First-principles data

* diantimony tritelluride, 2D form, -3% biaxial strain in its plane: LDA ionization potential 4.8 eV
* Sn2NBr, sheet, +1.6% uniaxial strain in its plane, at right angles to a shortest lattice vector, other dimensions held: GGA-PBE ionization potential 5.4 eV
* BiSbSeTe<sub>2</sub>, 2D form, +3.2% uniaxial strain in its plane, at right angles to a shortest lattice vector: r²SCAN (remark: doubtful) ionization potential 5.5 eV
* BiSbSe<sub>2</sub>Te, 2D form, +4% uniaxial strain along a shortest lattice vector, other dimensions held: PBE+D3(BJ) ionization potential 5.7 eV